intermetallic La$_2$Pt$_6$Zn(0001) [P-3m1], 12.1 Å thick film / DFT (PBEsol) / density of electronic states g(E) within roughly 0.2 eV on either side of the Fermi level: 0.267 states/eV per atom
intermetallic TiV$_5$(110) [C2/m], 14.5 Å thick film / DFT (LDA) / density of electronic states g(E) within roughly 0.2 eV on either side of the Fermi level: 1.491 states/eV per atom
intermetallic Y$_3$RhNi [P2$_1$/m] / DFT (r2SCAN) / density of electronic states g(E) within roughly 0.2 eV on either side of the Fermi level: 0.727 states/eV per atom
cerium cobalt antimonide CeCoSb$_2$ [P4/nmm] / DFT (LDA) / density of electronic states g(E) within roughly 0.2 eV on either side of the Fermi level: 1.079 states/eV per atom / spin polarization near E$_F$: -4.74 % / maximum atom-resolved spin moment: 0.936 μB
HfNbCSn [P-3m1], (11-20) surface, 8.2 Å film / SG4 / density of electronic states g(E) within roughly 0.2 eV on either side of the Fermi level: 0.564 states/eV per atom
intermetallic Ti$_2$NbZn(100) [I4/mmm], 3.9 Å thick film / r2SCAN+SOC / density of electronic states g(E) within roughly 0.2 eV on either side of the Fermi level: 1.189 states/eV per atom
intermetallic La$_5$Ag$_4$Cu [P4/mmm] / DFT (PBEsol) / density of electronic states g(E) within roughly 0.2 eV on either side of the Fermi level: 1.087 states/eV per atom / G$_{VRH}$: 16.08 GPa / Hill Young's modulus E$_H$: 44.15 GPa / single-crystal elastic constant C11: 69.52 GPa / single-crystal elastic constant C12: 49.57 GPa / single-crystal elastic constant C13: 53.28 GPa
intermetallic Pd$_2$In$_3$(100) [P4/mbm], 7.3 Å thick film / DFT (PBEsol) / density of electronic states g(E) within roughly 0.2 eV on either side of the Fermi level: 0.508 states/eV per atom
La2Cu3Si [P63/mmc], (10-10) surface, 9.5 Å film / DFT (PBEsol) / density of electronic states g(E) within roughly 0.2 eV on either side of the Fermi level: 0.608 states/eV per atom
intermetallic Mg$_3$WRh$_4$(100) [I4/mmm], 10.9 Å thick film / DFT (PBEsol) / density of electronic states g(E) within roughly 0.2 eV on either side of the Fermi level: 0.480 states/eV per atom
AuCu3-type Sn$_3$Yb / DFT (PBEsol) (remark: doubtful) / density of electronic states g(E) within roughly 0.2 eV on either side of the Fermi level: 0.258 states/eV per atom / average Fermi velocity: 7.428 10⁵ m/s
intermetallic RuRh$_2$Pt(100) [I-4m2], 7.6 Å thick film / r2SCAN+SOC / density of electronic states g(E) within roughly 0.2 eV on either side of the Fermi level: 1.626 states/eV per atom